Calculated properties

C4H4Br2CuN8O6 [P21/c, No. 14] by r²SCAN+rVV10 → E_VBM − E_VBM(opposite spin) 0.30 eV, CBM offset between the two spin channels 0.09 eV
CaCeY2N4 [P2/m] by DFT-r2SCAN → mean atomic volume 15.1 Å^3/atom